r²SCAN+D3(BJ) run on Sn2PtS3Se3 (P3m1, no. 156) finished: formation energy per atom = -0.48 eV per atom
r2SCAN meta-GGA run on Fe2AsTe (P6_3/mmc, no. 194) (remark: doubtful: it relaxed to a cell whose proportions differ from the given one's by over 8%) finished: formation energy per atom = 0.21 eV per atom
MS0 run on ZrCrIr6 (P4/mmm, no. 123) (remark: doubtful: it includes the strain energy of another functional's geometry) finished: formation energy per atom = -0.43 eV per atom
r2SCAN meta-GGA run on FeNi3S4 (P-43m) (remark: doubtful) finished: formation energy per atom = -0.48 eV per atom
DFT-LDA run on BaCuSeF (P4/nmm, no. 129) finished: formation energy per atom = -2.13 eV per atom
mBEEF run on WTa3Se8 (P-6m2, no. 187) (remark: doubtful: it includes the strain energy of another functional's geometry) finished: formation energy per atom = -0.66 eV per atom
r²SCAN+D3(BJ) run on Cd2SnGeS6 (R3, no. 146) finished: formation energy per atom = -0.55 eV per atom
DFT-LDA run on Cr3Co (Pm-3n) (remark: doubtful) finished: formation energy per atom = 0.01 eV per atom
PET-MAD-S 1.6 (machine-learned potential) run on Ba3SrMg4 (P4/mmm, no. 123) finished: formation energy per atom = -0.07 eV per atom
RPA@PBEsol run on Fe3Ir (Immm, no. 71) (remark: doubtful: it includes the strain energy of another functional's geometry) finished: formation energy per atom = -0.13 eV per atom
DFT (PBEsol) run on Co4SiGe (Pmc2_1, no. 26) finished: formation energy per atom = -0.38 eV per atom
HSE06 hybrid DFT run on Mo4Pt5Pd (P4/mmm) finished: formation energy per atom = -0.29 eV per atom
DFT-LDA run on MgZrCoRh (P-42m, no. 111) (remark: doubtful: it includes the strain energy of another functional's geometry) finished: formation energy per atom = -0.46 eV per atom
r2SCAN meta-GGA run on Pd5CuCd4 (P4/mmm) finished: formation energy per atom = -0.38 eV per atom
PET-MAD-S 1.6 (machine-learned potential) run on Y5Cu4Ga (P4/mmm, no. 123) finished: formation energy per atom = -0.32 eV per atom
MACE-MPA-0 (machine-learned potential) run on MgTlO6Br (P-31m, no. 162) finished: formation energy per atom = -0.46 eV per atom